| formula | symmetry | method | average Bader volume of Zr [Å3] | average Bader volume of Ni [Å3] | average Bader volume of Al [Å3] |
|---|---|---|---|---|---|
| Zr6Ni7Al16 | Fm-3m | r²SCAN | 16.1 | 24.0 | 10.6 |